First-principles data

According to DFT-PBEsol, randomly distributed substitutional Lu on Al sites in LuAl3 [Pm-3m, No. 221] (defect-to-lattice-site ratio 5.8:100, corresponding to 8% of the aluminum positions) has a minimum interatomic distance r_min for Lu-Lu pairs of 2.94 Å, a d_min(Lu–Al) of 2.81 Å and a minimum interatomic distance r_min for Al-Al pairs of 2.67 Å.